DFT results

At the PBEsol level, K4Ag2AsBi (Amm2) (-1.5% biaxial strain in the (001) plane) shows a volume of 31 Å³ per atom.
According to PBEsol, ordered HgS0.5Te0.25Se0.25 (P-4m2, No. 115) ((110) in-plane biaxial strain of +2.4%) has a strain normal to the (110) plane of -3.641 %.
According to PBE+D3(BJ), HfPtS4 (P2/m, No. 10) (uniaxial strain ∥ [001]: -4.5%) has a lattice constant a of 5.707 Å, a lattice constant b of 3.618 Å, a lattice constant c of 5.598 Å, a density of 7.231 g/cm³, a mean distance to the nearest neighbour of 2.437 Å and a shortest distance from Pt to its first shell of neighbours of 2.419 Å.
According to CHGNet 0.3.0 (machine-learned potential), YO (yttrium monoxide) (F-43m, No. 216) ((110) in-plane biaxial strain of -2%) has a volume of 18 Å³ per atom.
At the LDA level, In2AlAs3 (I-4m2, No. 119) (-3% strain along the [110] axis, no transverse cell relaxation) shows a theoretical smallest direct gap of 0.158 eV.
According to PBEsol, ErAgSn (F-43m) has a net magnetic moment of 0.9 μB per atom.
According to LDA, paraelectric lithium niobate ((11-20) in-plane biaxial strain of +1.5%) has a theoretical smallest direct gap of 2.428 eV. In experiments on unstrained LiNbO3 (R3c), the smallest direct gap is 3.8 eV (single crystal, optical absorption).
According to LDA, TiMo4Cr3N8 (P3m1, No. 156) (pressure: 8 GPa) has a density of states within about 0.4 eV of the Fermi level of 0.544 states/eV per atom.
According to r2SCAN, YScTa2O8 (P2, No. 3) has a volume of 12 Å³ per atom.
According to HSE06@PBE, ordered W0.5Mo0.5SeTe (P3m1, No. 156) ([11-20]–[0001] shear strain: +2.25%) has a theoretical smallest direct gap of 1.770 eV.
According to PBE+D3(BJ), ZnTiO2Cl2 (Pmm2, No. 25) has a theoretical smallest direct gap of 2.220 eV.
According to r2SCAN, a nanosheet of ordered In0.5Ga0.5S (remark: doubtful) has an ionization potential of 6.8 eV.